r²SCAN+U and HSE06 predicts that monoclinic CaLaFeSnO6 (space group Pc) has an ε_s of 22.9. r2SCAN predicts that orthorhombic LiDyO2 (space group Pnma) has an ε_s of 14.3. r2SCAN gives monoclinic K2Zn2Si8O19 (space group C2) an ε_s of 5.7. r²SCAN+U and HSE06 predicts that triclinic SrV2(P2O7)2 (space group P-1) has an ε_s of 9.1.